HSE06 run on Ca1 Ge1 N2 (I-42d) finished: calculated lowest direct bandgap = 4.03 eV, calculated E_g (with SOC) = 4.03 eV
r2SCAN run on Fe9 Ga1 (R-3m) finished: bulk elastic modulus = 173 GPa
r2SCAN run on (11-20)-oriented Co3 Ge2 Mn1 surface (P-3m1) finished: electron work function = 4.50 eV
HSE06 run on Li2MnV3O8 (R3) finished: calculated band gap E_g = 2.76 eV
r2SCAN run on Mg6Ge2Si (Immm) finished: bulk elastic modulus = 57 GPa
HSE06 run on Gd4 Se3 Sn1 (R-3m) (remark: the magnetic order is undecided) finished: magnetic moment = 3.62 μB/atom
r2SCAN+rVV10 run on zinc-blende GaBi (F-43m) finished: mass density = 7.34 g/cm^3, E_compound − E_competing phases = 5 meV atom⁻¹, cohesive energy per atom = 2.78 eV per atom, N(E_F) = 0.05 per eV per atom
r2SCAN run on ordered Hf0.25Ti0.75 (P6/mmm), no spin finished: calculated band gap E_g = 0.00 eV